Simulation summary

Within RPBE, alpha-cristobalite SiO₂ (remark: doubtful: it includes the strain energy of another functional's geometry) is found to have an energy relative to the P3121 structure of -20.71 meV/atom.

Cs₂CuAlI₆ (cesium copper aluminum iodide) [Fm-3m] was studied in GGA-PBE (remark: without LO-TO splitting), where its highest zone-center phonon equals 189 cm⁻¹.